Simulation summary

formula; space group; system; functional; largest long-lived d-shell local moment in the paramagnetic state [μB]; instantaneous d-shell moment (maximum over sites) [μB]; quasiparticle mass renormalization
V2CrIr2CuGa2; P-4m2; on the lattice of Ti2CrIr2CuGa2; PBEsol+DMFT; 0.403; 2.039; 1.282